crystal, space group, case, method, remark, result
CaIn2GaAl, I-4m2, -, PBEsol+D3(BJ), -, "near-Fermi-level density of states (DOS, window half-width ≈ 0.2 eV) 0.269 states/eV per atom"
SrPd2Al, P63/mmc, -, HSE06, -, calculated band gap Eg 0.00 eV
Rb2AuH, "R-3m, No. 166", -, MS1, -, "calculated direct gap Eg,dir 2.693 eV"
TiMnRhSn, "F-43m, No. 216", constrained to the TiMnRhGe lattice, r2SCAN, -, maximum local spin moment 0.000 Bohr magnetons
MgSc2Ir, "P4/mmm, No. 123", constrained to the MgSc2Ni lattice, r2SCAN, -, ρλ along the c-axis 23.72 10⁻¹⁶ Ω m²
CaRh2GaSi, I4mm, at 5 GPa, r2SCAN, -, volume per atom 16.7 Å³/atom
ScNiAs, "F-43m, No. 216", "(001) biaxial strain, ε = -1.5%", PET-OMat-S (machine-learned potential), -, mean phonon thermal conductivity κph at a temperature of 300 K 15.15 W/(m·K); in-plane (⊥ c) lattice thermal conductivity at 300 K 15.52 W/(m·K); lattice contribution to the c-axis thermal conductivity at 300 K 14.41 W/(m·K); average κL at 300 K (isotopically pure) 15.62 W/(m·K)
Ti2NiSi2, "P4/mbm, No. 127", -, HSE06, -, formation energy per atom -0.79 eV atom⁻¹
Hg2InAlI4, "P1, No. 1", "(001) biaxial strain, ε = +0.75%", TASK, -, "calculated direct gap Eg,dir 2.901 eV"
In3GaAsPSb2, Cm, -1.5% biaxial strain in the (001) plane, BEEF-vdW, -, "energy difference ΔE with respect to the unstrained lattice 3.542 meV per atom; average in-plane normal stress (+ tensile, − compressive) -1.207 GPa"
CaLiAuAl, Cmc21, -, PET-OMat-S (machine-learned potential), -, Voigt–Reuss–Hill shear modulus 18.87 GPa; E_Hill 49.64 GPa; Poisson's ratio (Voigt–Reuss–Hill average) 0.316; polycrystalline longitudinal elastic wave velocity vl 3.646 km/s; shear sound speed (polycrystalline) 1.893 km/s; Debye temperature derived from elastic moduli 227.3 K
AlIn3Te8, Cm, -, optPBE-vdW, doubtful: it includes the strain energy of another functional's geometry, formation energy per atom -0.18 eV atom⁻¹
LaHf2Ni, "P4/mmm, No. 123", -, PBEsol, -, minimum optical phonon frequency ω_min at the Γ point (imaginary modes negative) 52.01 cm^-1
Nb11Os, "Immm, No. 71", under 12 GPa pressure, MACE-MPA-0 (machine-learned potential), without LO-TO splitting, highest optical phonon frequency at Γ 256 cm^-1
Ca3Au2, P-3m1, -, WC, -, "near-Fermi-level density of states (DOS, window half-width ≈ 0.2 eV) 0.684 states/eV per atom"
Hf2TaNbC4, I4/mmm, -, PET-OMat-S (machine-learned potential), -, Voigt–Reuss–Hill shear modulus 186.6 GPa; E_Hill 453.0 GPa; elastic constant C11 565.1 GPa; elastic constant C12 113.0 GPa; elastic constant C13 111.3 GPa; elastic constant C33 573.8 GPa
CrFe4Ni, "F-43m, No. 216", -, PBEsol, doubtful, bulk elastic modulus 192 GPa
AsS2, C2, -, rVV10, -, volume per atom 23.7 Å³/atom
Ti2SnN, "P63/mmc, No. 194", -, MACE-MPA-0 (machine-learned potential), -, volume per atom 14.5 Å³/atom
ZrSn2Ga, I4/mmm, -, HSE06, -, elastic constant C44 21.31 GPa
Ti4TaAg3Al2, "P4mm, No. 99", constrained to the Ti4TaRu3Al2 lattice, PBEsol, -, magnetic moment 0.05 μB/atom
ordered In0.6Ga0.4As, "Imm2, No. 44", -, r2SCAN, doubtful: the gap is so narrow that the bands may be inverted, directionally averaged hole effective mass (harmonic mean) 0.053 mₑ
Ba3Ca4O7, "Immm, No. 71", -, SevenNet-0 (machine-learned potential), -, formation energy per atom -2.66 eV atom⁻¹
Li3TaS4, "P-43m, No. 215", -, DD-RSH-CAM, -, calculated band gap Eg 5.78 eV
Sc2RuCo, "P4/mmm, No. 123", -, r2SCAN, -, "near-Fermi-level density of states (DOS, window half-width ≈ 0.2 eV) 0.422 states/eV per atom; mean carrier speed at the Fermi energy 5.823 10⁵ m/s; Voigt–Reuss–Hill shear modulus 67.53 GPa; E_Hill 174.4 GPa; elastic constant C11 260.0 GPa; elastic constant C12 75.64 GPa"
Hf2IClBr4, "Pm, No. 6", -, r2SCAN+D3(BJ), -, calculated band gap Eg 0.19 eV
ordered In0.5Ga0.5S, "C2/c, No. 15", -, PBEsol, -, average distance between Ga and its 4 nearest neighbours 2.297 Å
NaBaSF, "P4/nmm, No. 129", uniaxial strain ε = +2.4% along [001], HSE06, -, "calculated direct gap Eg,dir 4.274 eV"
Mg2YAg, "F-43m, No. 216", -, PBEsol, -, volume per atom 21.6 Å³/atom
CsNaCl2, P4/nmm, -, PBEsol, without LO-TO splitting, highest optical phonon frequency at Γ 235 cm^-1
BaCuAl6, "P4/mmm, No. 123", -, PET-OMAD-S (machine-learned potential), -, formation energy per atom -0.17 eV atom⁻¹
SiBiS3, P-31m, -, HSE06+D3, -, calculated band gap Eg 1.51 eV